First-principles data

1. a-InGaZnO (In:Ga:Zn = 1:2:1), O atom (bonded to 2 In, 1 Ga and 1 Zn; to 2 In and 1 Ga without the defect; 3.69 Å from the defect) at an O vacancy holding one H (charge +1; as H on metal; the missing O was bonded to 2 Ga and 1 Zn; nearest metals Ga at 1.7 Å, Zn at 2.2 Å, Ga at 2.9 Å, Ga at 3.0 Å and Zn at 3.3 Å): HSE06 on r2SCAN geometries (remark: such values missed their lab check; a learned potential made the glass; includes a lasting rearrangement of the glass) ¹⁷O quadrupole coupling constant (C_Q) 2.75 MHz
2. corundum (Al2O3), C–Zn defect pair (CAl–ZnAl), charge +3, spin 3/2, about C3 symmetry, nucleus: O with 4 Al at 1.87 to 2.00 Å, 2.28 Å from the atom with the most spin, mean of 3 alike: HSE (remark: a state with opposed spins is lower; the ground state is unsure) smallest-magnitude principal value of the ¹⁷O hyperfine tensor -1.08 MHz, oxygen-17 hyperfine interaction tensor eigenvalue with the middle absolute value -1.13 MHz, ¹⁷O A-tensor eigenvalue of largest magnitude -28.8 MHz, core-polarization contribution to the ¹⁷O isotropic hyperfine coupling constant 7.57 MHz
3. bare C54-phase TiSi2(001), N atom (bonded to 2 C and Zr, and to Ti of the surface; one of 3 alike) of intact adsorbed ZrCp(NMe2)3, adsorption density 0.64 nm⁻²: r2SCAN+rVV10 (remark: the thin slab distorts; the surface is metastable, as it has a lower form; at best metastable, as a reacted form is lower) bond distance R(N–C) 1.48 Å, bond distance R(N–Zr) 2.33 Å, N–Ti bond length to the surface 2.22 Å, z − z(top heavy atom of the adsorbate-free surface) 2.3 Å
4. bare anatase TiO2 (001) slab, etch step *TiF2 + HF(g) → *TiF2-F + H (on 1 F) (HF splitting its H-F bond; once the site has reacted with 2 HF), periodic surface cell, 1.28 nm² in area: ωB97M-V//r2SCAN+rVV10 (remark: not checked against measurements; an adsorbed atom ends beneath the surface; other bonds change too; the surface is metastable, as it has a lower form) energy change for the same dissociation on going from isolated reactants to the most stable product identified (whose bonding need not match the equation) -0.71 eV
5. amorphous Ga-Zn oxide (Ga:Zn = 5:1), Zn atom (with a share of the trapped electrons; neighbours O at 1.93, 2.00 and 2.12 Å; nearest metal Ga at 2.58 Å; 1.67 Å from the defect) at an O vacancy with one H 2.4 Å away (charge -1; as H on metal; the missing O was bonded to 2 Ga and 1 Zn; the metals nearest to the vacant site are Ga at 1.5 Å, Zn at 1.7 Å, Ga at 2.1 Å, Ga at 2.6 Å and Ga at 2.9 Å): HSE06 on r2SCAN geometries (remark: such values missed their lab check; a learned potential made the glass; metals trap two of the electrons; the sign means little, as η is near 1) ⁶⁷Zn C_Q -13.5 MHz, asymmetry parameter η of the electric field gradient tensor 0.98
6. a shorted capacitor of polar (Pca21) ZrO2 (111) between Ag(111) electrodes, 6 cation planes thick, fcc Ag strained to fit the film, abrupt single-domain model, polarization counted from cubic fluorite: HSE06 band edges on the r2SCAN+rVV10 line-up (remark: this method missed its lab check; the electrode is strained by up to 6.2%) electron Schottky barrier height with polarization pointing away from the interface 2.05 eV, Φ_n (P pointing toward the interface) 1.57 eV, p-type Schottky barrier with polarisation pointing away from the interface 3.50 eV, Φ_p (P pointing toward the interface) 3.98 eV
7. (111) surface of β-PbF2, reaction Pb(py)* + 2 F* → Pb vacancy + PbF2(py)(g) (py = pyridine) at a top Pb atom (originally bonded to 7 F), periodic surface cell, 1.35 nm² in area: ωB97M-V//r2SCAN+rVV10 (remark: not checked against measurements; the vacancy's form may be peculiar to r2SCAN+rVV10) E_des of the etch product 2.58 eV
8. InP, Be–vacancy defect pair (BeIn–VP), charge 0, Cs symmetry, local vibrational mode: the 5th highest of 9, mostly of atoms other than the defect's Be, in a phonon gap: r²SCAN (remark: its lab check passed, but had no case like this) harmonic vibrational wavenumber 283 cm-1